DFT results

Formula	Space group	Case	Theory	Remark	e²qQ/h of ⁴⁷Ti [MHz]	Site spin magnetisation (Voronoi-cell integration) [electrons]
anatase titanium dioxide	I41/amd	V_Ti, charge -1, spin 1/2, about Cs symmetry, nucleus: Ti with 6 O at 1.80 to 2.23 Å, 3.18 Å from the atom with the most spin	r²SCAN on HSE06 geometries	this charge is never the stable one; the state is in doubt	33.1	-0.005